{"compound": "the aqueous conversion of [Ni(C4H4O6)(H2O)5] (octahedral, triplet, ligand bound by 1 carboxyl O, protonated at alcohol O ×2) to [Ni(C4H4O6)(H2O)3] (octahedral, triplet, ligand bound by 1 alcohol OH and 2 carboxyl O, protonated at alcohol O and coordinated alcohol O)", "system": "balanced by liquid water; ligand, in any protonation state: L-tartrate", "method": "PBE0-D3(BJ)/SMD//B3LYP-D4 with no outer waters", "remark": "not checked against measurements", "standard free energy change ΔG° at 25 °C [kJ mol⁻¹]": -6.3}